rearranged form of fluorinated rutile TiO2(110), with terminal F and bridging F, recoil ejection of F from the surface, 6.419 eV F recoil perpendicular to and away from the surface, outermost site, 1 F–Ti surface bond, cell area 1.15 nm², 0 K, one run
functional: r²SCAN molecular dynamics
max. F restoring force: 4.15 eV/Å
height of the F atom above its initial position when the force peaks: 0.45 Å
ejection angle from the surface normal as the F clears the surface: 9 degrees
lateral kinetic energy of the F atom as it clears the surface: 0.02 eV
slab KE as F clears the surface: 0.49 eV
maximum atomic displacement in the slab as the F atom clears the surface: 0.34 Å